{"formula": "BaCrThN4", "sg": "P21/m", "xc": "r²SCAN", "mean Bader effective charge Q_B of Ba [e]": 1.51, "mean Bader effective charge Q_B of Cr [e]": 1.73, "mean Bader effective charge Q_B of Th [e]": 2.49, "mean Bader effective charge Q_B of N [e]": -1.43}
{"formula": "SrCu4As2", "sg": "R-3m", "xc": "r²SCAN", "mean Bader effective charge Q_B of Sr [e]": 1.39, "mean Bader effective charge Q_B of Cu [e]": 0.12, "mean Bader effective charge Q_B of As [e]": -0.93}
{"formula": "Mg4In2Ga3", "sg": "C2/m", "xc": "r²SCAN", "mean Bader effective charge Q_B of Mg [e]": 1.46, "mean Bader effective charge Q_B of In [e]": -1.25, "mean Bader effective charge Q_B of Ga [e]": -1.12}
{"formula": "Gd(OH)2I", "sg": "P2_1/m", "xc": "r²SCAN+rVV10", "mean Bader effective charge Q_B of Gd [e]": 2.19, "mean Bader effective charge Q_B of O [e]": -1.32, "mean Bader effective charge Q_B of H [e]": 0.57, "mean Bader effective charge Q_B of I [e]": -0.68}
{"formula": "TlNp6O18", "sg": "P1", "xc": "r²SCAN+U", "mean Bader effective charge Q_B of Tl [e]": 0.86, "mean Bader effective charge Q_B of Np [e]": 2.88, "mean Bader effective charge Q_B of O [e]": -1.01}
{"formula": "Ti4ZnIn3", "sg": "P4/mmm", "xc": "r²SCAN", "mean Bader effective charge Q_B of Ti [e]": 0.92, "mean Bader effective charge Q_B of Zn [e]": -1.12, "mean Bader effective charge Q_B of In [e]": -0.85}
{"formula": "TiV2Al3", "sg": "Cmmm", "xc": "r²SCAN", "mean Bader effective charge Q_B of Ti [e]": 0.88, "mean Bader effective charge Q_B of V [e]": 0.17, "mean Bader effective charge Q_B of Al [e]": -0.41}
{"formula": "C3H14Cl5N", "sg": "Cc", "xc": "r²SCAN+rVV10", "mean Bader effective charge Q_B of C [e]": 0.25, "mean Bader effective charge Q_B of H [e]": 0.19, "mean Bader effective charge Q_B of N [e]": -1.08, "mean Bader effective charge Q_B of Cl [e]": -0.46}